At the r2SCAN level, a Cl atom occupying a S lattice site (site 1 of 2) in a sheet of TiS2I2 (substitution level 1/12) (remark: doubtful) shows an E_vac − E_VBM of 5.79 eV.
According to HISS, Cd3S2Te in P6_3mc has a calculated width of the largest electronic gap close to E_F of 1.151 eV and a calculated electronic gap between occupied and empty levels of 1.151 eV.
At the PET-MAD-S 1.6 (machine-learned potential) level, a neutral Pd-on-Ru antisite defect in PdRuZr4 in P4/mmm (vs. pure elements, 24 atoms/cell) shows an energy of formation of 0.05 eV.
According to r2SCAN, an Ir atom occupying a Si lattice site in orthorhombic magnesium silicon nitride (substitution level 1/8) has a total spin magnetic moment of the cell of 1 μ_B and a largest single-site spin moment (m_max) of 0.397 μ_B.
At the LDA level, a Bi atom occupying a Cd lattice site (site 1 of 2) in Cd3MgTe4 in Amm2 (Bi doping level: 16.7%) (remark: doubtful) shows a total spin magnetic moment of the cell of 0.325 μ_B and a largest single-site spin moment (m_max) of 0.088 μ_B.
According to LDA, a thin (110)-oriented layer of GaV2 (approx. thickness 11 Å, Ge instead of the outermost Ga) (remark: doubtful) has a WF of 4.74 eV.
According to SevenNet-0 (machine-learned potential), ZrAuCuNi3 in R3m has a bulk modulus B_0 of 169 GPa.
According to r2SCAN+D3(BJ), the (010) facet of In5NP3As in Cm (6.1 Å slab) has a surface formation energy of 0.87 J m-2.
At the HSE06 level, the (11-20) surface of MgHfAs2 in R3m (5.7 Å film) (remark: doubtful: it includes the strain energy of another functional's geometry) shows a surface formation energy of 1.15 J m-2.
According to PBEsol+DMFT, V5Mn6Ge in Cmmm has a calculated band gap of 0.00 eV.
According to PBEsol, a Hg atom occupying an In lattice site in InZn2PN4 in Pmn2_1 (substitution level 1/4) (remark: doubtful: the moment doesn't fit the electron count, so bands are partly filled on this k-mesh) has a total spin magnetic moment of the cell of 0.523 μ_B and a largest single-site spin moment (m_max) of 0.076 μ_B.
According to SevenNet-0 (machine-learned potential), Sc8AsP3Se4 in R-3m has a Debye temperature derived from elastic moduli of 354.8 K.
At the PET-OMAD-S (machine-learned potential) level, Ag2GeS3 in Cc shows a bulk modulus B_0 of 60 GPa.
According to PET-OMat-S (machine-learned potential), Ti3Pt2NiAl3 in P-62m has a Hill-averaged shear modulus G_H of 61.33 GPa, a Young's modulus (Voigt–Reuss–Hill average) of 161.4 GPa, a single-crystal elastic constant C11 of 237.7 GPa, a single-crystal elastic constant C12 of 104.7 GPa, a single-crystal elastic constant C13 of 126.9 GPa and a single-crystal elastic constant C33 of 153.2 GPa.
At the HSE06 level, the (100) facet of Mn2YGe2 in I4/mmm (7.8 Å slab) shows a net magnetic moment μ of 1.43 μ_B/atom.
At the PBEsol level, Ba6Pd2Zn in P-31m shows a lowest optical-branch frequency at the BZ center (negative for an imaginary mode) of 40.34 cm^-1.